Simulation summary

compound & space group & system & method & remark & result \\
\hline
Sc3Pt2Ga & P4/mmm, #123 & - & LDA & - & density of states within about 0.2 eV of the Fermi level 0.525 states/eV per atom \\
Cr4Pd & Fmmm, #69 & - & r2SCAN & - & density of states within about 0.2 eV of the Fermi level 0.946 states/eV per atom \\
Sr2Ga2Al & Immm, #71 & - & PBEsol & - & density of states within about 0.2 eV of the Fermi level 0.699 states/eV per atom; shear modulus (Hill average) 20.80 GPa; Young's modulus (Hill average) 52.66 GPa; Drude plasma energy (mean over directions) 3.710 eV; resistivity times mean free path, ρλ (mean over directions) 18.39 10⁻¹⁶ Ω m²; Poisson's ratio (Hill average) 0.266 \\
MoPtAl2 & P4/mmm & - & WC & - & density of states within about 0.2 eV of the Fermi level 0.663 states/eV per atom; mean Fermi velocity 3.605 10⁵ m/s \\
ZrTiNSe & P-6m2 & - & HISS & - & density of states within about 0.2 eV of the Fermi level 0.327 states/eV per atom \\
Zr2ZnAl & Cmmm, #65 & - & WC & - & density of states within about 0.2 eV of the Fermi level 0.705 states/eV per atom; mean Fermi velocity 3.507 10⁵ m/s \\
VWPt6 & P-6m2, #187 & - & SCAN & - & density of states within about 0.2 eV of the Fermi level 0.552 states/eV per atom \\
TaMoAu2 & Cmmm, #65 & lattice parameters set to TaMoIr2 values & HSE06 & - & density of states within about 0.2 eV of the Fermi level 0.670 states/eV per atom; mean Fermi velocity 4.487 10⁵ m/s \\
Hf2IrPd & Fm-3m & on the lattice of Hf2MnPd & HSE06 & - & density of states within about 0.2 eV of the Fermi level 0.583 states/eV per atom; mean Fermi velocity 5.465 10⁵ m/s \\
Hf4ZnC2S & P-6m2, #187 & lattice parameters set to Hf4ZnN2S values & HSE06 & - & density of states within about 0.2 eV of the Fermi level 0.341 states/eV per atom \\
WMo2Cr & P4/mmm, #123 & - & v2-sregTM & - & density of states within about 0.2 eV of the Fermi level 0.571 states/eV per atom; mean Fermi velocity 4.472 10⁵ m/s \\
HgGaS2 & I4/mcm, #140 & lattice parameters set to InGaS2 values & HSE06 & - & density of states within about 0.2 eV of the Fermi level 0.261 states/eV per atom \\
Ge4Sn & R3m, #160 & - & PBEsol & - & density of states within about 0.2 eV of the Fermi level 0.059 states/eV per atom \\
CaRh3SnGe & P-6m2, #187 & - & HSE06 & doubtful & density of states within about 0.2 eV of the Fermi level 0.324 states/eV per atom \\
ZrAsP & P4/nmm, #129 & - & r2SCAN & - & density of states within about 0.2 eV of the Fermi level 0.343 states/eV per atom; Drude plasma energy (mean over directions) 4.993 eV; Drude plasma energy (in the basal plane) 5.941 eV; Drude plasma energy (along c) 2.048 eV; resistivity times mean free path, ρλ (mean over directions) 14.78 10⁻¹⁶ Ω m²; resistivity times mean free path, ρλ (in the basal plane) 10.54 10⁻¹⁶ Ω m² \\
Ba5In & P4/mmm, #123 & - & HSE12 & - & density of states within about 0.2 eV of the Fermi level 1.037 states/eV per atom; shear modulus (Hill average) 7.52 GPa; Young's modulus (Hill average) 18.20 GPa; elastic constant C11 25.44 GPa; elastic constant C12 1.01 GPa; elastic constant C13 6.89 GPa \\